{"compound": "ordered TaGe₀.₅Si₁.₅", "space_group": "C2", "method": "DFT-PBEsol", "average of the 10 shortest interatomic distances from the Ta site [angstrom]": 2.728}
{"compound": "W₂Ta₂Ge₃Si₅", "space_group": "Pm", "method": "DFT-PBEsol", "average of the 10 shortest interatomic distances from the Ta site [angstrom]": 2.677}
{"compound": "TaW₂Ge₃Si₃", "space_group": "Cm", "method": "DFT-PBEsol", "average of the 10 shortest interatomic distances from the Ta site [angstrom]": 2.694}